Calculated properties

Calculations on the aqueous cleavage of the Si-O bond of Si(OH)2-O in the ring Si(OH)2O(SiH2O)4 (a cluster model of SiO2) by F⁻ (plus 3 explicit H2O, etchant conc. 1 M, proceeding associatively) with LC-ωPBE-D3(BJ)/SMD//B3LYP-D4 (remark: this method missed its lab check; the change with temperature is unreliable) yield a common logarithm of the transition-state theory (TST) rate per bond per second in 1 molar etchant at 80 °C of 1.3.

Calculations on HF-promoted Si–N hydrolysis of the silicon nitride model cluster Si(NH2)2(OH)-NHSiH3 in water (plus 3 explicit H2O, etchant conc. 1 M, proceeding associatively) with LC-ωPBE-D3(BJ)/SMD//B3LYP-D4 (remark: this method missed its lab check; the change with temperature is unreliable; probably overstates the barrier, as another protonated group would leave first; ωB97M-V's Si-N barriers are far below those from measured etch rates) yield a common logarithm of the transition-state theory (TST) rate per bond per second in 1 molar etchant at 80 °C of 4.8.